Simulation summary

PbNbO3 (space group Pm-3m, no. 221) (using the BaNbO3 cell parameters) was studied in DFT-HSE06, where its computed Eg equals 0.00 eV.
Within DFT-PBEsol, Ga6P3SbAs2 (space group Cm) (remark: doubtful: the gap is so narrow that the bands may be inverted) is found to have a directional harmonic mean hole mass ⟨1/mh*⟩⁻¹ of 0.132 m0.
Within AM05, KInS2 (space group P3m1, no. 156) (remark: doubtful: the cell is unstable against strain in DFT) is found to have an elastic constant C11 of 67.01 GPa, an elastic constant C12 of 29.88 GPa, an elastic constant C13 of 21.79 GPa, an elastic constant C33 of 92.64 GPa and an elastic constant C44 of -18.41 GPa.
Within DFT-HSE06, SrCdSi (space group P63/mmc, no. 194) (using the SrZnSi cell parameters) is found to have a lowest ω_opt(Γ) (< 0 if imaginary) of 78.70 cm-1.
GaBr2I (space group P-1, no. 2) was studied in BEEF-vdW, where its arithmetic mean of the Voigt and Reuss shear moduli equals 2.94 GPa, its isotropic Young's modulus in the Voigt–Reuss–Hill (VRH) scheme equals 7.51 GPa and its Poisson's ratio (Hill) equals 0.276.
Within DFT-r2SCAN, In2NAs (space group P3m1, no. 156) (+3% (10-10) biaxial strain) is found to have a unit-cell parameter c of 6.760 Å, a theoretical density of 5.960 g/cm3, a mean nearest-neighbour distance of 2.309 Å, a minimum distance from In to its nearest neighbors of 2.193 Å, a maximum first-shell bond length around indium of 2.351 Å and a (10-10) out-of-plane strain of -2.659 %.
Within DFT-PBEsol, CsK3Cu3Ag (space group Pmm2) is found to have a volume per atom of 33.4 Å³/atom.
CdZn2Te3 (space group Cm, no. 8) was studied in DFT-r2SCAN, where its volume per atom equals 30.6 Å³/atom.
Within SevenNet-0 (machine-learned potential), AlBiO3 (space group C2/m, no. 12) (+1% (001) biaxial strain) is found to have an energy difference ΔE with respect to the unstrained lattice of 1.133 meV/atom and a mean in-plane stress (negative in compression) of 1.467 GPa.
Within HISS, PdNiGa2 (space group P4/mmm, no. 123) is found to have a computed Eg of 0.00 eV.
Within DFT-r2SCAN, Na3Sr3AsSb2 (space group P-62m) (at 4.5 GPa) is found to have a volume strain εV of -10.30 %.
Zr5Mo (space group C2/m, no. 12) (+1.2% (001) biaxial strain) was studied in DFT-r2SCAN, where its lowest ω_opt(Γ) (< 0 if imaginary) equals -37.29 cm-1.
Mg2ZnCdIn2 (space group P-4m2, no. 115) was studied in DFT-PBEsol, where its DOS near EF (about ±0.4 eV) equals 0.347 states/eV per atom and its highest phonon frequency at q = 0 for the cell used in the calculation equals 216.7 cm-1.
AuPd (space group I41/amd, no. 141) (using the PtPd cell parameters) was studied in WC, where its DOS near EF (about ±0.2 eV) equals 0.688 states/eV per atom.
B6Sb5P (space group P31m, no. 157) (+4.5% [11-20]/[0001] shear strain) was studied in DFT-r2SCAN, where its energy difference ΔE with respect to the unstrained lattice equals 8.986 meV/atom and its shear stress τ equals 3.799 GPa.
Within PET-OMat-S (machine-learned potential), Ta2WV2C5 (space group P3m1, no. 156) is found to have a formation enthalpy of -0.20 eV per atom.
Within HISS, MnSiO3 (space group R-3, no. 148) (-0.8% (0001) biaxial strain) is found to have a computed Eg of 6.64 eV.
Within BEEF-vdW, Pb2ZnO2Br2 (space group C2/m, no. 12) is found to have a directional harmonic mean hole mass ⟨1/mh*⟩⁻¹ of 1.081 m0, an arithmetic mean of the Voigt and Reuss shear moduli of 14.65 GPa, an isotropic Young's modulus in the Voigt–Reuss–Hill (VRH) scheme of 36.99 GPa and a Poisson's ratio (Hill) of 0.263.
Within DFT-r2SCAN, SrPt3Al2 (space group P6/mmm, no. 191) (using the LaPt3Al2 cell parameters) is found to have an intrinsic resistivity at 300 K of 10.4 uOhm cm.
W3Mo3Al2C4 (space group P-3m1, no. 164) was studied in DFT-r2SCAN, where its volume per atom equals 12.4 Å³/atom.
Sn2Ge2SeTe3 (space group R3m) was studied in r2SCAN+rVV10, where its average electron effective mass equals 0.30 m0.
Ti2MoAl3 (space group P2/m, no. 10) was studied in HISS, where its computed Eg equals 0.00 eV.
Within PET-MAD-S 1.6 (machine-learned potential), ZnAl2SnN4 (space group I-42m, no. 121) is found to have a formation enthalpy of -0.87 eV per atom.
Within DFT-HSE06, WPd3 (space group I4/mmm, no. 139) (remark: without LO-TO splitting) is found to have a top zone-centre optical mode of 233 cm-1.
Hf3S4Te2 (space group C2/m, no. 12) was studied in DFT (LDA) (remark: doubtful: it includes the strain energy of another functional's geometry), where its formation enthalpy equals -1.35 eV per atom.
Within MEAM (force field), MoPd4 (space group I4/m) (+3% biaxial strain in the (001) plane, other dimensions held) is found to have an energy difference ΔE with respect to the unstrained lattice of 33.38 meV/atom and a mean in-plane stress (negative in compression) of 11.04 GPa.
MgSiSb2 (space group I-42d) was studied in DFT-r2SCAN, where its K0 equals 49 GPa.
HfRhPdZn (space group I-4m2) was studied in SCAN, where its formation enthalpy equals -0.84 eV per atom.
NaBiTi2O6 (space group Imm2, no. 44) was studied in r2SCAN+D3(BJ)-ATM (remark: without LO-TO splitting), where its top zone-centre optical mode equals 818 cm-1.
Within PET-OMat-S (machine-learned potential), SrPdZn3 (space group I4mm, no. 107) is found to have an arithmetic mean of the Voigt and Reuss shear moduli of 15.34 GPa, an isotropic Young's modulus in the Voigt–Reuss–Hill (VRH) scheme of 42.03 GPa, an elastic constant C11 of 71.98 GPa, an elastic constant C12 of 34.89 GPa, an elastic constant C13 of 50.70 GPa and an elastic constant C33 of 73.17 GPa.
CsNa2BiBr6 (space group R3, no. 146) ((0001) in-plane biaxial strain of +2.4%, no out-of-plane cell relaxation) was studied in HSE06+BSE, where its binding energy Eb of the lowest-energy direct exciton equals 1.349 eV, its excitation energy of the lowest-lying bright excitonic state equals 3.361 eV and its refractive index n at 589 nm with electron-hole interaction equals 2.120.
PH2F3 (space group Cmcm, no. 63) (under 1.5 GPa pressure) was studied in PBEsol+D3, where its lowest ω_opt(Γ) (< 0 if imaginary) equals -31.45 cm-1.